{"formula": "W3ReSe8", "sg": "Pmm2, orthorhombic", "case": "Mo_W defect (site 3 of 3), on 1 of 6 sublattice sites", "xc": "LDA", "remark": "doubtful: the average over energy may be far from the value at the Fermi level itself, and can even change the other way", "density of states N(E) averaged over approximately EF ± 0.4 eV [states/eV per atom]": 0.226}
{"formula": "FePtCu2", "sg": "I-4m2, tetragonal", "xc": "r²SCAN+rVV10", "density of states N(E) averaged over approximately EF ± 0.4 eV [states/eV per atom]": 0.558, "spin polarisation of the electronic states near the Fermi level [%]": -55.68, "largest local spin magnetic moment μ_spin [Bohr magnetons]": 3.346}
{"formula": "Ta2Se", "sg": "P4/nmm", "case": "Cl substituting for Se, 1 in 8", "xc": "PBEsol", "density of states N(E) averaged over approximately EF ± 0.4 eV [states/eV per atom]": 0.635}
{"formula": "AuCu4Si", "sg": "C2/m, monoclinic", "case": "neutral Vac_Si defect, 24 atoms/cell", "xc": "r²SCAN+SOC", "remark": "doubtful", "density of states N(E) averaged over approximately EF ± 0.4 eV [states/eV per atom]": 0.286}
{"formula": "cubic trivanadium silicide", "xc": "PBEsol", "density of states N(E) averaged over approximately EF ± 0.4 eV [states/eV per atom]": 1.251}
{"formula": "Ag8SbAs2", "sg": "C2/m", "xc": "PBEsol", "density of states N(E) averaged over approximately EF ± 0.4 eV [states/eV per atom]": 0.261}
{"formula": "Sc2AuAl3", "sg": "R-3m, rhombohedral", "xc": "rev-vdW-DF2", "density of states N(E) averaged over approximately EF ± 0.4 eV [states/eV per atom]": 0.720}
{"formula": "TmBi2O4Cl", "sg": "P4/mmm, tetragonal", "xc": "BEEF-vdW", "density of states N(E) averaged over approximately EF ± 0.4 eV [states/eV per atom]": 0.473, "spin polarisation of the electronic states near the Fermi level [%]": -98.14, "largest local spin magnetic moment μ_spin [Bohr magnetons]": 1.809}